First-principles data

TlCuSn2S4 (Cmcm); r2SCAN; energy of formation -0.42 eV/atom
KInVCl6 (P-31c); r2SCAN+U+rVV10; energy of formation -1.67 eV/atom
Na3LaTb2S6 (C2/m); r2SCAN; energy of formation -2.13 eV/atom
Li4Cr3(CO3)6 (P-1); r2SCAN+U; energy of formation -1.90 eV/atom
PbPtO2 (Imma); r2SCAN; energy of formation -0.91 eV/atom
BaGa2UI8 (P2/m); r2SCAN+U; energy of formation -1.04 eV/atom
RbFeTiS3 (Cmcm); r2SCAN; energy of formation -1.31 eV/atom
MgIrCuZn (F-43m); r2SCAN; energy of formation -0.22 eV/atom
La6GeSb2 (Amm2); r2SCAN+rVV10; energy of formation -0.97 eV/atom
Rb4FeSe4 (P42/nmc); r2SCAN+rVV10; energy of formation -1.05 eV/atom
PtRhO4 (Cmmm); r2SCAN; energy of formation -0.78 eV/atom
Y8RuAg2 (C2/m); r2SCAN; energy of formation -0.20 eV/atom
NbRu2Ir (P4/mmm); r2SCAN; energy of formation -0.36 eV/atom
C5H8N4O6 (P-1); r2SCAN+rVV10; energy of formation -0.48 eV/atom
SrAl2As2 (P63/mmc); r2SCAN; energy of formation -0.82 eV/atom
La2Pd3P4 (P-4m2); r2SCAN; energy of formation -1.14 eV/atom